Computed values

* TcTa4C4 (I4/m): r2SCAN calculated band gap Eg 0.00 eV
* NdO2H2F (P21/m): HSE06 (remark: 4f levels left out) calculated band gap Eg 6.39 eV
* TiPb4Ge3O12 (R3m): HSE06 calculated band gap Eg 1.94 eV
* Be5Ti4Si3 (P2/m): r2SCAN calculated band gap Eg 0.00 eV
* Sn2KBr5 (I4/mcm): r²SCAN+rVV10 calculated band gap Eg 2.50 eV
* Mg2NaK3Si2O8 (Pca21): HSE06 calculated band gap Eg 5.94 eV
* Sn4Th (P4/mmm): r2SCAN calculated band gap Eg 0.00 eV
* In4TeSe2 (Pnnm): HSE06 calculated band gap Eg 0.07 eV